Calculated properties

Q: What does HSEsol give for trigonal BiSrSbO$_{6}$ (P312) (at 20 GPa)?
A: The calculated energy band gap is 3.53 eV.

Q: What does PBE+U give for orthorhombic Co$_{2}$S$_{2}$O$_{9}$ (Fdd2)?
A: The magnetization M is 0.00 μB/atom.

Task: estimate the GGA-PBE result for orthorhombic W$_{2}$C.
Answer: cell volume per atom 12.6 A^3/atom

Task: estimate the GGA-PBE result for monoclinic TaLuO$_{4}$ (P2/c) (+1.5% uniaxial strain along [100]) (remark: doubtful: this method may have relaxed the cell to another structure than the given one).
Answer: longest O–neighbour distance in the first coordination sphere 2.197 angstrom

Task: estimate the GGA-PBE result for BiScO3 (P4mm).
Answer: ΔE$_{f}$ -2.29 eV per atom

Task: estimate the PBE+D3(BJ) result for trigonal VHf$_{2}$Se$_{3}$Te$_{3}$ (P3m1).
Answer: a-axis length 3.696 angstrom, unit-cell parameter c 18.86 angstrom, density 7.648 g/cm3 and mean nearest-neighbor separation 2.676 angstrom

Task: estimate the PBE0@PBE result for hexagonal GaN (P$\bar{6}$m2).
Answer: calculated E$_{g}$^dir 3.537 eV
Experiment gives GaN (P63mc) a band gap of 3.4 eV (bulk).

Task: estimate the PET-OMat-S (machine-learned potential) result for trigonal GeMo$_{3}$C$_{3}$Sn (P3m1) (at 5 GPa).
Answer: cell volume per atom 15.0 A^3/atom